Computed values

[BEEF-vdW] In3BP4 (R-3m), at 6 GPa: cell volume per atom = 17 Å³/atom
[r2SCAN] Ga2ScAl3N4P2 (Cm): ΔEf = -0.8 eV/atom
[LDA] dizirconium silicide (Zr2Si) (P-62m): N(E) within ~0.2 eV of EF = 0.804 states/eV per atom
[CHGNet 0.3.0 (machine-learned potential)] Al4Se4TeS (Pmm2): cell volume per atom = 28 Å³/atom
[PBEsol] MgGa2SnN4 (Amm2): cell volume per atom = 13 Å³/atom
[HSE06+D3(BJ)] C2Cl4N3Sb (Cmcm): calculated electronic band gap = 2.5 eV
[PET-MAD-S 1.6 (machine-learned potential)] PtPd2Ga (Fmmm): ΔEf = -0.5 eV/atom
[r2SCAN] BaZnCu2P2 (P-3m1): ρ = 6.025 g/cm3, mean nearest-neighbour distance = 2.568 angstrom, lattice parameter along the a axis = 4.061 angstrom, c-axis length = 7.561 angstrom, mean distance between the zinc site and the 12 closest atoms = 2.708 angstrom